DFT results

Task: estimate the rev-vdW-DF2 result for atomic N adsorbed on Si-terminated NbSi2(10-12) precovered with 3.9 Cl per nm² (1.53 nm² cell).
Answer: shortest N–Si bond length between adsorbate and surface 1.73 angstrom and shortest N–Nb bond length between adsorbate and surface 2.23 angstrom

Task: estimate the rev-vdW-DF2 result for an adsorbed N atom on the Si-terminated tetragonal WSi2(112) surface precovered with 14.5 Si atoms/nm² (surface cell area 1.24 nm²) (remark: the search may have missed a lower arrangement of the layer).
Answer: shortest N–Si bond length between adsorbate and surface 1.75 angstrom

Task: estimate the rev-vdW-DF2 result for SiI3OCH(CH2N(CH3)2)(CH3) adsorbed on Ni/Si-terminated NiSi(111) precovered with 10.4 O per nm² (1.54 nm² cell) (remark: the surface itself rearranges; the layer rearranges into a lower form than its reference; an adsorbed state may be short-lived; the layer has a lower arrangement that the search missed; may include a further rebuilding of the surface).
Answer: shortest N–Si bond length between adsorbate and surface 1.97 angstrom, longest C-C bond length in the adsorbate 1.53 angstrom, r_max(C–N), adsorbate-internal bonds 1.51 angstrom, internal C-O bond length of the adsorbate 1.45 angstrom, internal O-Si bond length of the adsorbate 1.63 angstrom and r_max(Si–I), adsorbate-internal bonds 2.48 angstrom